Simulation summary

Q: What does r2SCAN give for O impurity at the bcc W Σ7 (321)[-111] symmetric tilt GB (A = 0.94 nm² per solute) (remark: this method missed its lab check)?
A: The segregation energy from an interstitial site in bulk W (negative if bound) (most stable site) is -3.05 eV.